Compound & Symmetry & Theory & Remark & Top optical phonon [cm⁻¹] \\
\hline
Sr$_{2}$TiNbO$_{6}$ & P4/mmm & SevenNet-l3i5 (machine-learned potential) & without LO-TO splitting & 596 \\